Simulation summary

PBEsol gives HfTiGe2O8 (Cm) a ΔE_f of -2.47 eV per atom.
HSE06 predicts that In2Al2NP3 (P3m1) has a ΔE_f of -0.33 eV per atom.
PBEsol gives LaPd4Zn (Cmmm) a ΔE_f of -0.70 eV per atom.
PET-OMat-S (machine-learned potential) predicts that MgYPt2Si2 (P-3m1) has a ΔE_f of -0.94 eV per atom.
HSE06 gives CuInSSe (I212121) a ΔE_f of -0.61 eV per atom.
LDA predicts that La2PtGe3 (Imm2) (remark: doubtful: it includes the strain energy of another functional's geometry) has a ΔE_f of -0.94 eV per atom.
r2SCAN-L gives ZrTiCu (P4/mmm) a ΔE_f of -0.09 eV per atom.
PBEsol gives Ba2CaB2Se5S (P1) a ΔE_f of -1.19 eV per atom.
r2SCAN predicts that TiMoPt6 (P4/mmm) has a ΔE_f of -0.51 eV per atom.
r2SCAN predicts that Fr2RbBiH6 (Fm-3m) has a ΔE_f of -0.01 eV per atom.
r2SCAN+rVV10+SOC predicts that MgPbF6 (Fm-3m) has a ΔE_f of -2.71 eV per atom.
RPA@r2SCAN predicts that ZrAgSi (P-6m2) has a ΔE_f of -0.31 eV per atom.
r2SCAN predicts that Mo2Ge (P-31m) (remark: doubtful: it relaxed to a cell whose proportions differ from the given one's by over 8%) has a ΔE_f of 0.40 eV per atom.
LDA predicts that PdWP2 (P63/mmc) has a ΔE_f of -0.47 eV per atom.
PBEsol predicts that RuIr2CuAl4 (P4mm) has a ΔE_f of -0.72 eV per atom.
r2SCAN predicts that MnW2Co3Pt3Ni3 (P-1) has a ΔE_f of -0.12 eV per atom.
BLYP+D3(BJ) predicts that Cd4Mg2Se5Te (Cm) has a ΔE_f of -0.77 eV per atom.
MACE-MPA-0 (machine-learned potential) gives V8Cr3W (C2/m) a ΔE_f of -0.03 eV per atom.
PBEsol gives Ti2TaPb (P4/mmm) a ΔE_f of -0.10 eV per atom.
r2SCAN+rVV10 predicts that CaAgSCl (R3m) has a ΔE_f of -1.61 eV per atom.
LDA predicts that NiAu2Zn (Pmmm) (remark: doubtful: it includes the strain energy of another functional's geometry) has a ΔE_f of -0.08 eV per atom.
r2SCAN+D3(BJ) gives Sn3PtS6Se2 (P3m1) a ΔE_f of -0.54 eV per atom.
r2SCAN predicts that MgCdHg2S4 (Cm) has a ΔE_f of -0.73 eV per atom.
PET-OMAD-S (machine-learned potential) predicts that ZrAuIn (P63mc) has a ΔE_f of -0.49 eV per atom.
HSE06 predicts that Ag2SbOF5 (Imm2) has a ΔE_f of -1.69 eV per atom.
LDA gives Sc2AsSe (Pmmn) a ΔE_f of -1.66 eV per atom.
PET-MAD-S 1.6 (machine-learned potential) gives Li2SnF6 (lithium hexafluorostannate) (P-31m) a ΔE_f of -3.01 eV per atom.
MACE-MPA-0 (machine-learned potential) gives GaAl3P3Sb (P3m1) a ΔE_f of -0.41 eV per atom.
r2SCAN+D3(BJ)-ATM gives Ca6SeTe5 (C2/m) a ΔE_f of -2.00 eV per atom.
SCAN gives CaCoGeSi2 (I4mm) (remark: doubtful: it includes the strain energy of another functional's geometry) a ΔE_f of -0.42 eV per atom.
WC predicts that LuNi4Au (F-43m) (remark: doubtful: it includes the strain energy of another functional's geometry) has a ΔE_f of -0.41 eV per atom.
LDA predicts that MgBeSe2 (I-42d) has a ΔE_f of -0.99 eV per atom.